DFT results

bare Cu(111), reaction HfI4 → HfI3* + I* at a full inhibitor layer of butanethiol (bound by BuSH → C4H9S* + ½ H2; 6.1 per nm²), 1.48 nm² cell; optB88-vdW//r2SCAN+rVV10 (remark: not checked against measurements; a product has no bond to the surface, and might desorb; includes a rearrangement of the surface; the inhibitors move aside, over an unknown barrier); adsorbed-product state energy with respect to the isolated reactants: -0.51 eV